At the r²SCAN level, Ti3Nb2Sn in Cmmm shows an elastic tensor component C44 of 60.4 GPa, an elastic tensor component C55 of 80.9 GPa and an elastic tensor component C66 of 53.5 GPa.
According to r²SCAN, Pd4Pt2B in No. 70 has an elastic tensor component C11 of 247 GPa, an elastic tensor component C12 of 174 GPa, an elastic tensor component C13 of 154 GPa, an elastic tensor component C22 of 232 GPa, an elastic tensor component C23 of 185 GPa and an elastic tensor component C33 of 252 GPa.
At the r²SCAN+U level, MgNi2IrO6 in No. 146 shows an elastic tensor component C15 of -5.2 GPa.
According to r²SCAN, Sc3Hf2Co2 in No. 12 has an elastic tensor component C44 of 35.7 GPa, an elastic tensor component C55 of 36.1 GPa, an elastic tensor component C66 of 54.1 GPa, an elastic tensor component C15 of -4.7 GPa, an elastic tensor component C25 of 0.6 GPa and an elastic tensor component C35 of -4.1 GPa.